DFT results

r2SCAN predicts that BaNi2Zn [R-3m] has a total magnetic moment per atom of 0.0 μB/atom.